the aqueous cleavage of the Si-N bond of Si(OPO(OH)2)(OH)2-NHSiH3 (a cluster model of nitride in phosphoric acid) by water, 3 further explicit waters, in pure water, associative path by ωB97M-V/SMD//B3LYP-D4 (remark: this method missed its lab check) => ΔG of the reactant complex vs. separated reactants (25 °C) -23.1 kJ/mol, G(TS1) − G(separated reactants) for Si–O formation at 25 °C 9.5 kJ/mol, Gibbs free energy of the first intermediate (adduct) relative to the separated reactants at 25 °C 4.1 kJ/mol, Gibbs free energy change from the separated reactants to the second intermediate, an adduct, at 25 °C -27.0 kJ/mol, Gibbs energy ΔG of the Si–N bond-breaking transition state TS3 at 25 °C referenced to infinitely separated reactants -10.9 kJ/mol, ΔG(separated reactants → product complex) at 25 °C -61.4 kJ/mol